First-principles data

With HSE, we obtain for Sn6Te5Se in C2/m a theoretical bandgap energy of 0.00 eV.

Calculations on KEu2MoO6 in C2/m with r²SCAN yield a shortest Mo–O bond length of 1.78 Å, a shortest Eu–O bond length of 2.28 Å and a shortest K–O bond length of 2.60 Å.